Calculations on an isolated HfO2(111) slab of 5 cation planes built from the cubic P-43m phase (at -1.5% biaxial strain, bare, held to its symmetry) with r²SCAN+rVV10 (remark: not checked against measurements; keeps its phase only while its symmetry is held) yield an average metal–oxygen bond distance for O bonded to 3 cations at the positively poled surface of 2.19 Å, an average q_Bader of O bound to 3 cations (P+ face) of -1.34 e, an average metal–oxygen bond distance for O bonded to 4 cations at the positively poled surface of 2.17 Å and an average q_Bader of O bound to 4 cations (P+ face) of -1.34 e.
Calculations on a free-standing (011) film of 8 cation layers cut from polar orthorhombic (Pca21) ZrO2 (polar axis c, with 2 × (OH⁻ added on the positive face and H⁺ added on the negative face) per 38 Å² cell) with r²SCAN+rVV10 (remark: not checked against measurements) yield an average metal–oxygen bond distance for O bonded to 3 cations at the positively poled surface of 2.12 Å, an average q_Bader of O bound to 3 cations (P+ face) of -1.30 e, an average cation–OH bond length for 2-fold coordinated OH on the positive polar surface of 2.28 Å and an average Bader charge of OH coordinated to 2 cations on the positively polarized surface of -0.73 e.